Task: estimate the PBEsol result for ScCuSe2 (P-3m1).
Answer: G_H 35.64 GPa, aggregate Young's modulus Y (VRH) 94.05 GPa, stiffness matrix element C11 137.1 GPa, stiffness matrix element C12 56.51 GPa, stiffness matrix element C13 58.79 GPa and stiffness matrix element C33 161.0 GPa

Q: What does r2SCAN give for a (0001)-oriented surface of MgNi3 (P6_3/mmc) (slab thickness = 8.2 Å)?
A: The near-Fermi-level density of states (DOS, window half-width ≈ 0.2 eV) is 0.805 states/eV per atom, the spin polarisation of the electronic states near the Fermi level is -63.61 % and the maximum local spin moment is 0.604 Bohr magnetons.

Task: estimate the HSE06 result for the (100) surface of MoSi2-type Au2Al (I4/mmm) (6.7 Å film) (remark: doubtful: it includes the strain energy of another functional's geometry).
Answer: surface energy per unit area 1.26 J/m^2

Q: What does r2SCAN give for Ni_Pt (next to 6 Y) in Y6Pt13Ga4 (Im-3m) (sublattice concentration 1/26)?
A: The near-Fermi-level density of states (DOS, window half-width ≈ 0.4 eV) is 0.363 states/eV per atom.

Task: estimate the r2SCAN+D3(BJ) result for a 2D sheet of Sn3GeS4Se4 (Pm) (2L).
Answer: computed min. direct gap 0.844 eV

Q: What does optPBE-vdW give for a (0001)-oriented surface of Sc4IrCo2 (R-3m) (slab thickness = 14.2 Å)?
A: The computed band gap E_g is 0.00 eV.

Q: What does PBEsol give for Mg3TiCo3Rh (I2_12_12_1)?
A: The volume per atom is 13.3 Å³ per atom.

Q: What does PBEsol give for Mg3PtPd (Cmcm)?
A: The min. optical phonon freq. at Γ (imag. as negative) is 56.52 cm-1.

Task: estimate the LDA result for V_Cu^{0} in CuCd2GaS4 (Cm) (calculated in a cell of 32 atoms).
Answer: computed largest spacing between adjacent energy levels near the Fermi level 0.329 eV and computed E_LUMO − E_HOMO 0.000 eV

Q: What does PBEsol give for a (1 1 0)-oriented surface of Mn3Fe4 (C2/m) (slab thickness = 7.6 Å)?
A: The total magnetic moment per atom is 1.64 μB/atom.

Q: What does r2SCAN give for Sc4PdGa3 (P4/mmm)?
A: The volume per atom is 18.5 Å³ per atom.

Task: estimate the r2SCAN result for a (1 0 0)-oriented surface of CaRhSb2 (P4/nmm) (slab thickness = 6.5 Å).
Answer: work function 4.18 eV